First-principles data

| formula | symmetry | theory | result |
|---|---|---|---|
| BeGaAsI | I-4m2, No. 119 | HSE06+D3 | calculated direct band gap 1.75 eV; calculated density 4.90 g cm⁻³; formation energy ΔEcp relative to the most competing phases 186 meV/atom |
| CaI2 | P-3m1 | HSE | calculated direct band gap 5.20 eV |